DFT results

Calculations on hexagonal CaCdGe [P6̄2m, no. 189] with r2SCAN yield a wavelength at the reflectance minimum of 400 nm and a reflectance at the dip of 53 %. Calculations on monoclinic Al₉Ir₂ [P2₁/c, no. 14] with r2SCAN yield a wavelength at the reflectance minimum of 560 nm and a reflectance at the dip of 54 %.